Computed values

Formula; Space group; Case; Theory; Lattice constant a [Å]; Lattice constant c [Å]; Density [g/cm³]; Mean distance to the nearest neighbour [Å]; Shortest distance from B to its first shell of neighbours [Å]; Longest distance from B to its first shell of neighbours [Å]; experiment
tetragonal Mo2B; I4/mcm; +1% uniaxial strain along [001]; r²SCAN; 5.527; 4.805; 9.172; 2.378; 2.378; 2.402; unstrained Mo2B (tetragonal, I4/mcm): a = 5.543 Å, density 9.26 g/cm³